Compound; Space group; System; Functional; Remark; Result; measured
SnCuO₂; -; 2D sheet, biaxial in-plane strain ε = +0.75%; PBE; doubtful; "N(E) within ~0.2 eV of EF 0.262 states/eV per atom; average in-plane stress (tensile positive) 0.735 N/m"; -
cubic Ag₂O; Pn3̄m; (001) plane strained biaxially by -0.5%; HSE06; -; calculated min. direct gap 1.225 eV; unstrained Ag2O (Pn-3m): band gap = 1.46 eV